DFT results

Calculations on NaMo₆S₈ in R-3 with r²SCAN yield a density of 5.10 g/cc, a ΔE vs. competing phases of 5 meV atom⁻¹, a cohesive energy E_c of 4.79 eV per atom and an electronic DOS g(E_F) of 0.55 per eV per atom.
Calculations on Rb2HgO2 in I4/mmm with r²SCAN yield a computed direct band gap of 2.62 eV.
Calculations on PbGaI5 in I-4 with r2SCAN+rVV10 yield a density of 5.24 g/cc and a cohesive energy E_c of 2.50 eV per atom.
With r²SCAN, we obtain for CaZn₂Al₃ in P6/mmm a cell volume per atom of 18.7 Å^3/atom.
Calculations on ordered Cs₀.₅Li₀.₅Cl in P4/nmm with a symmetry test for piezoelectricity yield an absolute value of the piezoelectric charge constant d_33 along the c axis of 0.0 pC/N, a maximum electromechanical coupling coefficient k_t² of 0.0 %, a maximum longitudinal piezoelectric strain coefficient of 0.0 pC/N, a highest longitudinal piezoelectric stress constant of 0.00 C/m², a max. clamped-film piezoelectric constant e31,f of 0.00 C/m² and a piezoelectric voltage coefficient g_33 along the direction of its maximum of 0 mV m/N.
Calculations on VWP in Pnma with r²SCAN yield a current spin polarization P (majority minus minority) of 0.0 %, an ω_p,min over all directions of 2.89 eV, a maximum directional plasma frequency ω_p,max of 3.91 eV, a ρλ of 13.4 10⁻¹⁶ Ω m², a (ρλ)_min (best transport axis) of 10.2 10⁻¹⁶ Ω m² and a ρλ along the worst axis of 18.8 10⁻¹⁶ Ω m².
Calculations on Ba₃Zr₂Te₂S₅ in I4/mmm with r2SCAN+rVV10 yield a wavenumber of the softest optical phonon of 35 cm^-1 and a maximum zone-center phonon frequency with LO-TO splitting of 411 cm^-1.
Calculations on CaPdH₂ in P4/mmm with r²SCAN yield a ΔE_f of -0.61 eV per atom.
Calculations on Li3In3W2O12 in R3 with r²SCAN yield a cell volume per atom of 11.2 Å^3/atom.
Calculations on NdAgBi₂ in P4/nmm with r2SCAN+rVV10 yield a ΔE_f of -0.63 eV per atom.
With r²SCAN, we obtain for Th2Tc3Ga in Cmcm a cell volume per atom of 19.5 Å^3/atom.
Calculations on PdBr₂ in C2/c (temperature: 600, doping: 21) with scattering in proportion to the density of states in r2SCAN with spin-orbit coupling yield a Seebeck coefficient α with DOS-proportional scattering at an n-type doping level of 10²¹ cm⁻³ and 600 K of -43 μV K⁻¹ and a Seebeck coefficient at 600 K and a hole concentration of 10²¹ cm⁻³ with a scattering rate proportional to the density of states of 51 μV K⁻¹.
Calculations on Ca₂Nb₂O₇ in Pna2₁ with r2SCAN, of the electrons alone, at long wavelengths yield an index of refraction (n) of 2.216 and a refractive index anisotropy (Δn) of 0.017. Measurements on Ca2Nb2O7 (phase not stated) find a refractive index of 2.16 (single crystal, middle principal value).
With r²SCAN, we obtain for LiCaHg in P-6m2 a magnetization M of 0.00 μB per atom.
With r²SCAN, we obtain for Li₇B₂ in Pmmn a magnetization M of 0.00 μB per atom.
Calculations on LiZnI7 in P1 with HSE yield a computed bandgap of 2.01 eV.
Calculations on CoBeAl in P4/nmm with r²SCAN yield a v_F (rms) of 3.75 10⁵ m/s.
With r2SCAN+rVV10, we obtain for Y2RuI2 in P-3m1 a maximum directional plasma frequency ω_p,max of 1.16 eV and a plasma frequency anisotropy (ω_p,max − ω_p,min) of 0.71 eV.
Calculations on CsCuC₄O₄ in Cm with DD-r2SCANH with spin-orbit coupling yield a computed bandgap of 5.80 eV.
With r2SCAN, from the optical spectrum, we obtain for Mg₂RhSb in Fm-3m a plasma frequency ω_p of the free electrons of 6.05 eV.
Calculations on Y5Se7 in C2/m with r²SCAN yield a density of 5.30 g/cc, a ΔE vs. competing phases of 17 meV atom⁻¹, a cohesive energy E_c of 5.36 eV per atom and an electronic DOS g(E_F) of 0.13 per eV per atom.
With r²SCAN, we obtain for SrTaN₂ in P6₃/mmc (remark: the magnetic order is undecided) a maximum magnetic moment on an individual atom of 0.20 Bohr magnetons, a μ_0M of 0.12 T, a magnitude of the spin polarisation of the Fermi-level density of states of 32 % and a FM stabilisation energy against the most favourable competing order of 2.2 meV per magnetic atom.
Calculations on SnBi in P-3m1 with r²SCAN yield a cell volume per atom of 37.2 Å^3/atom.
Calculations on Li₂MgSnTe₄ in Pmn2₁ with r2SCAN+rVV10 yield a cell volume per atom of 32.3 Å^3/atom.